Formula & Space group & System & Functional & Result \\
\hline
LaBa$_3$O$_4$ & #12 & (010) face, 3.8 Å thick film & DFT-PBEsol & density of states N(E) averaged over approximately E$_F$ ± 0.2 eV 0.385 states/eV per atom \\
RbClF & #139 & Va$_\text{Rb}^{0}$ defect, 30-atom supercell & DFT-PBEsol & total magnetization of the cell 1 μ_B; largest local spin magnetic moment μ$_{spin}$ 0.071 μ_B \\
Pt$_5$Fe & #123 & - & MEAM (force field) & V/N 15 A^3/atom \\
CuKCsBrCl$_6$ & #119 & - & hybrid DFT (HSE06) & V/N 31 A^3/atom \\